Computed values

α-AlF3(01-12) with one extra AlF3 formula unit, ligand transfer F* + NbCl5 → Cl* + NbFCl4, which hands Cl to the added Al atom (originally bonded to 5 F), 1.92 nm² surface cell | RPBE//r2SCAN+rVV10 (remark: not checked against measurements) | energy of the most stable bound state found, relative to the separated reactants -0.24 eV | reaction energy from the most stable bound state found to the separated products 0.29 eV
(100) surface of HfF4, ligand transfer F* + BCl3 → Cl* + BFCl2, which hands Cl to a top Hf atom (originally bonded to 6 F), 1.52 nm² surface cell | RPBE//r2SCAN+rVV10 (remark: not checked against measurements) | energy of the most stable bound state found, relative to the separated reactants 0.22 eV | reaction energy from the most stable bound state found to the separated products -0.40 eV
(110) surface of MgF2, ligand transfer F* + Sn(acac)2 → acac* + SnF(acac), which hands acac to a top Mg atom (originally bonded to 5 F), 1.58 nm² surface cell | HSE06-D3(BJ)//r2SCAN+rVV10 (remark: not checked against measurements) | energy of the most stable bound state found, relative to the separated reactants -2.90 eV | reaction energy from the most stable bound state found to the separated products 2.22 eV
β-ZrF4(100), ligand transfer F* + Ga(CH3)3 → CH3* + GaF(CH3)2, which hands CH3 to a top Zr atom (originally bonded to 6 F), 1.54 nm² cell | ωB97M-V//r2SCAN+rVV10 (remark: not checked against measurements) | energy of the most stable bound state found, relative to the separated reactants -1.11 eV | reaction energy from the most stable bound state found to the separated products 2.14 eV
fluorinated β-Ga2O3(010), θ(F) = 11.6 nm⁻², ligand transfer F* + Al(C2H5)3 → C2H5* + AlF(C2H5)2, which hands C2H5 to a top Ga atom (originally bonded to 3 F and 2 O), 1.37 nm² surface cell | HSE06-D3(BJ)//r2SCAN+rVV10 (remark: not checked against measurements; the surface is metastable, as it has a lower form) | energy of the most stable bound state found, relative to the separated reactants -3.57 eV | reaction energy from the most stable bound state found to the separated products 2.13 eV
ScF3(100) at its fivefold site, ligand transfer F* + SiCl3(CH3) → Cl* + SiFCl2(CH3), which hands Cl to a top Sc atom (originally bonded to 5 F), 1.62 nm² surface cell | ωB97M-V//r2SCAN+rVV10 (remark: not checked against measurements) | energy of the most stable bound state found, relative to the separated reactants -1.48 eV | reaction energy from the most stable bound state found to the separated products 0.96 eV